Calculated properties

tetragonal Rb2HfI5Cl (I4mm, no. 107)
functional: r2SCAN+D3(BJ)-ATM
remark: doubtful: it includes the strain energy of another functional's geometry
energy of mixing from Rb2HfCl6 and Rb2HfI6 in the Fm-3m structure: 9.608 meV/atom